Q: What does DFT-PBEsol give for tetragonal ordered Ge3Mo0.5W0.5Co2 in I4/mmm, no. 139?
A: The average volume per atom is 12.9 A^3/atom.